Calculated properties

Q: What does DFT (r2SCAN) give for Mg3Be3Zn2S8 (space group C2/m)?
A: The average nearest-neighbor distance at the 6-coordinate Be site is 2.548 Å.

Task: estimate the DFT (PBEsol) result for CaBeO₄ (space group No. 14).
Answer: average nearest-neighbor distance at the 6-coordinate Be site 1.937 Å